Simulation summary

reaction of OH⁻(aq) with the low-k SiOCH model cluster Si(CH$_3$)(OH)$_2$-OSiH$_3$ that cleaves the Si–O bond, 1 M etchant, no further explicit water, associative path | ωB97M-V/C-PCM//B3LYP-D4 (remark: this method missed its lab check; with so few waters the separated reactants lie too high, so the etchant seems too reactive) | Gibbs free energy of the reactant complex relative to the separated reactants at 25 °C: -66.2 kJ/mol | ΔG‡(TS1) vs. separated reactants (Si–O formation, 25 °C): -13.0 kJ/mol | Gibbs free energy of the intermediate (adduct) relative to the separated reactants at 25 °C: -44.5 kJ/mol | ΔG of TS2 vs. separated reactants (Si–O cleavage, 25 °C): -36.2 kJ/mol | relative Gibbs energy of the post-reaction complex (25 °C, separated reactants as zero): -70.0 kJ/mol
Cl-terminated Si(100)-(2×1) (one Cl per dimer atom), recoil ejection of SiCl from the surface, kick 25° from the outward normal at a random open azimuth to the whole SiCl group, which has 3 Si-Si bonds to the surface and whose Si lies 1.94 Å below the highest atom, 1.18 nm² cell at 0 K | r²SCAN molecular dynamics (remark: not checked against measurements) | outward translational energy of desorbed SiCl (estimated, 9.442 eV recoil): 0.34 eV | outward translational energy of desorbed SiCl (estimated, 9.961 eV recoil): 1.27 eV
step Ru(acac)2(CO)$_2$* → Ru(CH$_3$C(O)CHC(CH$_2$)O)(acac)(CO)$_2$* + H* on the (10$\bar{1}$5) face of ruthenium precovered by 5.9 O atoms per nm², 1.69 nm² cell, acac: acetylacetonate | harmonic transition-state theory on optB88-vdW//rev-vdW-DF2 (remark: the same calculation in rev-vdW-DF2 missed its lab check on clean surfaces' barriers; the layer rearranges into a higher form than its reference, and a lower one may exist; the search may have missed a lower arrangement of the layer; may be too fast, as any rise to the separated fragments isn't counted) | log10 k$_f$(200 °C) in s⁻¹: 3.2 | log10 k$_f$(300 °C) in s⁻¹: 4.9 | log10 k$_f$(400 °C) in s⁻¹: 6.1 | base-10 logarithm of the reaction probability per incident gas molecule at 300 °C, if not blocked by the layer: 0.0
aqueous cleavage of the Si-O bond of Si-OH at a corner of the cube Si8O12, whose other corners bear H (a cluster model of SiO2) by water, associative mechanism in pure water, 3 extra explicit H2O, alternative to the lowest-energy path found | LC-ωPBE-D3(BJ)/SMD//B3LYP-D4 (remark: this method missed its lab check) | activation free energy at 25 °C (largest rise from the reactants or any earlier minimum): 93.1 kJ/mol